{"formula": "CaRu₂Ga₃", "sg": "Cmcm, #63", "xc": "DFT-LDA", "remark": "doubtful: it includes the strain energy of another functional's geometry", "ΔE_f [eV atom⁻¹]": -0.38}
{"formula": "Ga₇Al₇O₁₃F", "sg": "R3, #146", "xc": "DFT (PBEsol)", "D(E) averaged from about 0.4 eV below to about 0.4 eV above E_F [states/eV per atom]": 0.102}
{"formula": "Nb2WMo", "sg": "P4/mmm", "case": "neutral Nb vacancy, 32-atom cell", "xc": "r2SCAN meta-GGA", "D(E) averaged from about 0.4 eV below to about 0.4 eV above E_F [states/eV per atom]": 0.726}
{"formula": "Zr2BTe", "sg": "P63/mmc", "case": "(11-20) surface, 5.4 Å film", "xc": "DFT (PBEsol)", "work function [eV]": 3.78}
{"formula": "TlBr", "sg": "Cmcm", "case": "sheet, 1 layer", "xc": "DFT-LDA", "conduction band minimum below the vacuum level [eV]": 2.70}
{"formula": "MgScNi", "sg": "P4/mmm, #123", "xc": "DFT (PBEsol)", "ΔE_f [eV atom⁻¹]": -0.24}
{"formula": "PbCN2", "sg": "Pnma", "case": "sheet, 1 layer", "xc": "r2SCAN+rVV10", "cleaving energy [J/m^2]": 0.41}
{"formula": "(110)-oriented ZrPdAg surface", "sg": "I4mm, #107", "case": "9.8 Å film", "xc": "rev-vdW-DF2", "calculated VBM–CBM gap [eV]": 0.00}
{"formula": "Nb₁₀Mo", "sg": "C2/m, #12", "case": "neutral niobium vacancy (site 2 of 5), 33-atom cell, Nb-rich", "xc": "DFT (PBEsol)", "formation energy [eV]": 3.18}
{"formula": "Sc₃Fe₈Ga", "sg": "R3m, #160", "case": "platinum dopant on an iron site (site 2 of 4), 12.5% Pt", "xc": "BLYP", "D(E) averaged from about 0.4 eV below to about 0.4 eV above E_F [states/eV per atom]": 0.844, "spin polarization near E_F [%]": -20.23, "total spin magnetic moment of the cell [μB]": 11.13, "largest single-site spin moment (m_max) [μB]": 1.738}
{"formula": "Cs₄Cu₂SbBi", "sg": "Amm2, #38", "xc": "r2SCAN meta-GGA", "lattice parameter along the a axis [Å]": 7.091, "b [Å]": 11.89, "lattice parameter c [Å]": 7.891}
{"formula": "TaNb₁₂Sb₃", "sg": "Pmmm, #47", "case": "neutral antimony antisite on the niobium site (site 2 of 5), 32-atom cell", "xc": "HSE06 hybrid DFT", "remark": "doubtful: the average over energy may be far from the value at the Fermi level itself, and can even change the other way", "D(E) averaged from about 0.4 eV below to about 0.4 eV above E_F [states/eV per atom]": 0.521}